Simulation summary

Al2As2InSb (Imm2), (100) surface, t_film = 8.4 Å
functional: LDA
surface energy: 0.70 J/m2